Simulation summary

NaAuH<sub>2</sub>O<sub>2</sub> [Pm], constrained to the NaAgH<sub>2</sub>O<sub>2</sub> lattice / PBE+D4 / density of states within about 0.2 eV of the Fermi energy 0.121 states/eV per atom
TiWTaC<sub>3</sub> [P3m1], -1.5% biaxial (0001) strain at constant perpendicular cell length / LDA / density of states within about 0.2 eV of the Fermi energy 0.334 states/eV per atom
CoSe [P6<sub>3</sub>/mmc], uniaxial [0001] strain of +1.5% / PBE+rVV10L / density of states within about 0.2 eV of the Fermi energy 0.931 states/eV per atom
WTiS<sub>3</sub>Se [P3m1] / WC (remark: doubtful) / density of states within about 0.2 eV of the Fermi energy 0.205 states/eV per atom